Computed values

crystal, symmetry, case, theory, remark, result, measured
HfZrSnSe₆, -, ultrathin sheet, LDA, -, workfunction 5.91 eV, -
ordered YIn₀.₅Ga₀.₅O₃, "P-6m2, No. 187", -0.5% biaxial strain parallel to (10-10), PBEsol, -, harmonic mean of the directional hole effective masses 1.134 m_0; strain energy per atom 0.548 meV per atom; ⟨σ∥⟩ (tension positive) -1.153 GPa, -
Mg₁₄SiAs, "Amm2, No. 38", -, SevenNet-l3i5 (machine-learned potential), without LO-TO splitting, maximum zone-center phonon frequency (no LO-TO splitting) 235 cm-1, -
K₂HfF₆, "Fm-3m, No. 225", -, LDA, -, calculated lowest direct bandgap 7.399 eV, -
TaWCrC, "P-3m1, No. 164", uniaxial [0001] strain of +1.2%, LDA, -, lattice parameter a 2.966 angstrom; lattice parameter c 13.28 angstrom; crystal density 14.08 g/cc; mean distance to the closest neighbouring atom 2.256 angstrom; shortest Cr nearest-neighbour distance 2.613 angstrom; longest Cr bond length in the first coordination shell 2.966 angstrom, -
In₂Al₂N₃P, "Pm, No. 6", -, MACE-MPA-0 (machine-learned potential), -, E_f -0.38 eV per atom, -
Fe₄Co₂PtNi, "C2/m, No. 12", +2% biaxial strain parallel to (001), PBE, -, lattice parameter a 9.103 angstrom; unit-cell parameter b 5.237 angstrom; lattice parameter c 4.397 angstrom; crystal density 9.991 g/cc; mean distance to the closest neighbouring atom 2.541 angstrom; shortest Co nearest-neighbour distance 2.541 angstrom, -
GeHfO₄, "P312, No. 149", -, PBEsol, without LO-TO splitting, maximum zone-center phonon frequency (no LO-TO splitting) 1035 cm-1, -
SiC, "P6₃/mmc, No. 194", -, GFN1-xTB (tight binding), -, total energy with respect to the R3m structure 857.4 meV per atom, -
FeCoB₂, "Amm2, No. 38", -, LDA, -, D(E) averaged from about 0.2 eV below to about 0.2 eV above EF 0.673 states/eV per atom; ⟨vF⟩ 1.996 10⁵ m/s; spin polarization near the Fermi level -31.95 %; largest local magnetic moment (spin contribution) 0.834 Bohr magnetons, -
ZrSeTe, -, "ultrathin sheet, biaxial in-plane strain ε = -1.5%", vdW-DF-cx, -, D(E) averaged from about 0.2 eV below to about 0.2 eV above EF 0.280 states/eV per atom; strain energy per atom 4.461 meV per atom; mean in-plane stress (σxx + σyy)/2 (negative in compression) -1.015 N/m, -
Nb2CSi, Pmmn, at 3 GPa, PBE, -, D(E) averaged from about 0.2 eV below to about 0.2 eV above EF 0.584 states/eV per atom, -
InGa₄AlAs₆, "Cm, No. 8", -, PBEsol, -, E_f -0.29 eV per atom, -
Cs₂SnBrClI₄, "I4mm, No. 107", -, r2SCAN, -, mean atomic volume 42.7 Å³ per atom, -
Mo₂ReS₅Se, -, "ultrathin sheet, ε = +2% along the shortest lattice translation, zero transverse strain", WC, -, D(E) averaged from about 0.2 eV below to about 0.2 eV above EF 0.427 states/eV per atom, -
A-type Y2O3, P-3m1, "+1% biaxial strain in the (0001) plane, other dimensions held", revPBE, -, calculated VBM–CBM gap 4.11 eV, unstrained Y2O3 (Ia-3): band gap 5.5 eV